DFT results

When sodium tetrafluoroantimonate [P21/c] is calculated with r2SCAN+rVV10, the K/μ is 2.07, the longitudinal sound velocity is 2.89 km s⁻¹, the shear wave velocity is 1.57 km s⁻¹, the vm is 1.75 km s⁻¹, the Debye temperature θD is 213 K and the minimum lattice thermal conductivity κ_min is 0.56 W/(m K).

We ran r2SCAN+U on MnIn2TiO6 [R3] and found that its K/μ is 2.63, its longitudinal sound velocity is 6.47 km s⁻¹, its shear wave velocity is 3.25 km s⁻¹, its vm is 3.65 km s⁻¹, its Debye temperature θD is 477 K and its minimum lattice thermal conductivity κ_min is 1.4 W/(m K).

We ran r²SCAN on bismuth oxytelluride [I4/mmm] and found that its K/μ is 2.25, its longitudinal sound velocity is 3.67 km s⁻¹, its shear wave velocity is 1.94 km s⁻¹, its vm is 2.16 km s⁻¹, its Debye temperature θD is 236 K and its minimum lattice thermal conductivity κ_min is 0.56 W/(m K).

When Mg2Rh3O8 [C2/m] is calculated with r²SCAN, the K/μ is 2.78, the longitudinal sound velocity is 6.00 km s⁻¹, the shear wave velocity is 2.96 km s⁻¹, the vm is 3.32 km s⁻¹, the Debye temperature θD is 442 K and the minimum lattice thermal conductivity κ_min is 1.3 W/(m K).

When TiCo4Zn3 [I4/mmm] is calculated with r²SCAN (remark: metallic, and in good metals electrons carry most of the heat), the K/μ is 1.67, the longitudinal sound velocity is 5.52 km s⁻¹, the shear wave velocity is 3.19 km s⁻¹, the vm is 3.54 km s⁻¹, the Debye temperature θD is 459 K and the minimum lattice thermal conductivity κ_min is 1.3 W/(m K).

We ran r²SCAN on SrCaNF [R3m] and found that its K/μ is 1.72, its longitudinal sound velocity is 5.46 km s⁻¹, its shear wave velocity is 3.13 km s⁻¹, its vm is 3.47 km s⁻¹, its Debye temperature θD is 402 K and its minimum lattice thermal conductivity κ_min is 0.98 W/(m K).

When ScMnRuAl [F-43m] is calculated with r²SCAN, the K/μ is 1.61, the longitudinal sound velocity is 6.30 km s⁻¹, the shear wave velocity is 3.67 km s⁻¹, the vm is 4.07 km s⁻¹, the Debye temperature θD is 488 K and the minimum lattice thermal conductivity κ_min is 1.2 W/(m K).

When NaCrSe2 [R-3m] is calculated with r²SCAN, the K/μ is 1.53, the longitudinal sound velocity is 4.61 km s⁻¹, the shear wave velocity is 2.72 km s⁻¹, the vm is 3.02 km s⁻¹, the Debye temperature θD is 327 K and the minimum lattice thermal conductivity κ_min is 0.74 W/(m K).

We ran r²SCAN on Ba5Zr2N6 [P-1] and found that its K/μ is 2.25, its longitudinal sound velocity is 4.14 km s⁻¹, its shear wave velocity is 2.19 km s⁻¹, its vm is 2.44 km s⁻¹, its Debye temperature θD is 260 K and its minimum lattice thermal conductivity κ_min is 0.61 W/(m K).

We ran r²SCAN on V6Ge2B [P-62m] (remark: metallic, and in good metals electrons carry most of the heat) and found that its K/μ is 1.56, its longitudinal sound velocity is 6.89 km s⁻¹, its shear wave velocity is 4.05 km s⁻¹, its vm is 4.49 km s⁻¹, its Debye temperature θD is 573 K and its minimum lattice thermal conductivity κ_min is 1.5 W/(m K).

When Y3Mg3Ag2Ga [P-62m] is calculated with r²SCAN (remark: metallic, and in good metals electrons carry most of the heat), the K/μ is 3.34, the longitudinal sound velocity is 4.18 km s⁻¹, the shear wave velocity is 1.93 km s⁻¹, the vm is 2.18 km s⁻¹, the Debye temperature θD is 227 K and the minimum lattice thermal conductivity κ_min is 0.55 W/(m K).

When Sc2MoMn3 [C2/m] is calculated with r²SCAN (remark: metallic, and in good metals electrons carry most of the heat), the K/μ is 1.62, the longitudinal sound velocity is 4.94 km s⁻¹, the shear wave velocity is 2.88 km s⁻¹, the vm is 3.19 km s⁻¹, the Debye temperature θD is 370 K and the minimum lattice thermal conductivity κ_min is 0.90 W/(m K).

We ran r2SCAN+rVV10 on Ba3AgIn [Cmcm] (remark: metallic, and in good metals electrons carry most of the heat) and found that its K/μ is 1.82, its longitudinal sound velocity is 2.43 km s⁻¹, its shear wave velocity is 1.37 km s⁻¹, its vm is 1.52 km s⁻¹, its Debye temperature θD is 131 K and its minimum lattice thermal conductivity κ_min is 0.24 W/(m K).

We ran r2SCAN+rVV10 on elpasolite Cs2NaLuCl6 [Fm-3m] and found that its K/μ is 1.69, its longitudinal sound velocity is 3.44 km s⁻¹, its shear wave velocity is 1.98 km s⁻¹, its vm is 2.20 km s⁻¹, its Debye temperature θD is 212 K and its minimum lattice thermal conductivity κ_min is 0.43 W/(m K).

When La4IrPtAg2 [P2/m] is calculated with r²SCAN (remark: metallic, and in good metals electrons carry most of the heat), the K/μ is 2.59, the longitudinal sound velocity is 3.11 km s⁻¹, the shear wave velocity is 1.57 km s⁻¹, the vm is 1.76 km s⁻¹, the Debye temperature θD is 170 K and the minimum lattice thermal conductivity κ_min is 0.37 W/(m K).

When Y4Ag2In5 [P2/m] is calculated with r²SCAN (remark: metallic, and in good metals electrons carry most of the heat), the K/μ is 2.13, the longitudinal sound velocity is 3.87 km s⁻¹, the shear wave velocity is 2.08 km s⁻¹, the vm is 2.32 km s⁻¹, the Debye temperature θD is 237 K and the minimum lattice thermal conductivity κ_min is 0.52 W/(m K).